hydroxylated (0001) surface of α-Al$_2$O$_3$ with a bridging OH density of 15.3 nm⁻², O atom (in AlHO; bonded to H and Al) of the adsorbed product of the step (O)2AlCl* + H2O → (O)2Al(OH)* + HCl (earlier: AlCl3 monomer binds at O-H and loses Cl as HCl, then the grafted group loses Cl as HCl to another O-H), surface concentration Γ = 0.73 nm⁻²
functional: r2SCAN+rVV10
remark: the product may have lower forms
bond length O-H: 0.96 Å
bond length O-Al: 1.72 Å
height above the adsorbate-free surface's top heavy atom: 2.4 Å

hydroxylated α-cristobalite SiO$_2$(101) (single silanols, 4.9 OH/nm²), O atom (in C9H22O4V; bonded to H and V; accepting 2 H bonds from O, donating an H bond to O) of the adsorbed product of the step O-H* + VO(OiPr)3 → O-V(OH)(OiPr)3*, surface concentration Γ = 0.61 nm⁻²
functional: r2SCAN+rVV10
remark: the product may have lower forms
bond length O-H: 0.97 Å
bond length O-V: 1.90 Å
shortest hydrogen-bond length from H to its acceptor (accepted from O): 1.75 Å
hydrogen-bond length from H to its acceptor (donated to O): 1.82 Å
height above the adsorbate-free surface's top heavy atom: 0.6 Å